Calculated properties

Task: estimate the HSE result for MgInAlSiO₆ (space group R3, no. 146).
Answer: calculated band gap 5.01 eV

Q: What does r²SCAN give for TiTa₂Si₆(001) (space group C222, no. 21) (remark: on the TaSi2 side of (001), next to Si and Ta)?
A: The energy of H2's fragments side by side in r2SCAN is -0.60 eV.

Q: What does r²SCAN give for BaMo₆O₁₂(0001) (space group R-3, no. 148)?
A: The adsorption energy of whole H2 in r2SCAN is -0.09 eV.

Task: estimate the r2SCAN+rVV10 result for Rb₂NaLiCa₄I₁₂ (space group C2/m, no. 12).
Answer: volume 42.6 Å³/atom

Task: estimate the the study of adsorption in the RPA (on RPBE's orbitals and structures) result for Mg₄HfPd₄Al(010) (space group Cmmm, no. 65) (sites: 2).
Answer: energy of H on one atom less that at its best other site, in the RPA 0.22 eV

Task: estimate the r2SCAN+rVV10 result for Li₅Ga₂SbSe₈(102) (space group P-42m, no. 111) (remark: may be polar).
Answer: surface energy 0.59 J/m2

Q: What does r²SCAN give for Au₃GaAl₈ (space group I4/mmm, no. 139)?
A: The shear modulus is 54 GPa and the Young's modulus is 139 GPa.

Task: estimate the r²SCAN result for Cu6PtO8 (space group C2/m).
Answer: density 6.57 g/cm³, energy above competing phases 68 meV/atom, cohesive energy 4.12 eV/atom and states at Fermi level 0.16 per eV per atom

Task: estimate the HSE result for In₂Si₂O₇ (space group C2/m, no. 12).
Answer: calculated band gap 4.75 eV

Q: What does r2SCAN+rVV10 give for Sb4(AsN2)(N3)11 (space group P1) (no spin)?
A: The formation energy is 0.59 eV/atom.

Task: estimate the HSE result for GeSe (space group R-3m, no. 166).
Answer: calculated band gap 0.24 eV
Measurements on GeSe (Pnma) find a band gap of 1.08 eV (indirect).

Q: What does r2SCAN+D4 give for Ti₂Sb₃Se₂S₂ (space group P-1, no. 2)?
A: The shear modulus is 14 GPa and the Young's modulus is 36 GPa.

Q: What does r2SCAN+rVV10 give for B2S2O9 (space group C2)?
A: The magnetic moment is 0.00 μB/atom.

Q: What does r2SCAN+U+rVV10 give for Fe12SiO(OH)26 (space group Cm)?
A: The magnetic moment is 0.48 μB/atom.

Task: estimate the r²SCAN result for Ac₂PS (space group R-3m, no. 166).
Answer: magnetic moment 0.00 μB/atom

Q: What does r²SCAN give for PaAuIn (space group F-43m, no. 216)?
A: The volume is 26.2 Å³/atom.